Simulation summary

When CdRuNi2C (#123) (+4.5% strain along [100], no Poisson relaxation) is calculated with HSE06, the mean density of states in a window of roughly ±0.2 eV centred on EF is 0.118 states/eV per atom, the strain-induced change in total energy is 21.82 meV per atom and the uniaxial stress (tension positive) is 12.23 GPa. We ran HSE06 on Au5NiAs (P4/mmm) and found that its mean density of states in a window of roughly ±0.2 eV centred on EF is 0.399 states/eV per atom, its C11 is 147.8 GPa, its C12 is 93.23 GPa, its C13 is 111.7 GPa, its C33 is 136.4 GPa and its C44 is 27.60 GPa. When RaHg2P2 (#164) is calculated with r2SCAN, the mean density of states in a window of roughly ±0.2 eV centred on EF is 0.061 states/eV per atom. When TiSi3NbC5 (#156) is calculated with HSE06, the mean density of states in a window of roughly ±0.2 eV centred on EF is 0.225 states/eV per atom. When PtSe2 (#166) is calculated with rev-vdW-DF2, the mean density of states in a window of roughly ±0.2 eV centred on EF is 0.190 states/eV per atom. When BaLaTi2N5 (P4/mmm) is calculated with LDA, the mean density of states in a window of roughly ±0.2 eV centred on EF is 0.621 states/eV per atom. When CaRuN3 (#63) (keeping the CaFeN3 lattice) is calculated with HSE06, the mean density of states in a window of roughly ±0.2 eV centred on EF is 0.346 states/eV per atom. We ran revTPSS on Ti2CrAg (#123) (keeping the Zr2CrAg lattice) and found that its mean density of states in a window of roughly ±0.2 eV centred on EF is 1.042 states/eV per atom.